Calculated properties

Crystal & System & Functional & Remark & +1/0 CTL referenced to the 4H-SiC VBM [eV] & 0/-1 CTL referenced to the 4H-SiC VBM [eV] \\
\hline
C_Si near the 4H-SiC(1$\bar{1}$00)/SiO$_{2}$ interface & 2.0 Å inside the 4H-SiC as measured from interface 1, site with 4 bonds to C & TASK & one site in one model; the same calculation in HSE06 missed its lab check & 0.47 & 2.49 \\